DFT results

Formula & Symmetry & Method & Result \\
\hline
WPt$_2$Au & P4/mmm & r2SCAN & interband ε$_2$ at 0.5 eV 88; interband ε$_2$ at 0.75 eV 56; interband ε$_2$ at 1 eV 46; interband ε$_2$ at 1.25 eV 31; interband ε$_2$ at 1.5 eV 28; interband ε$_2$ at 2 eV 25 \\
Y4NiGa3 & Pmm2 & r2SCAN & nearest-neighbour bond length d(Ni–Ga) 2.50 Å; Ga–Ga nearest-neighbor distance 2.62 Å; nearest-neighbour bond length d(Y–Ni) 2.92 Å; nearest-neighbour bond length d(Y–Ga) 3.01 Å \\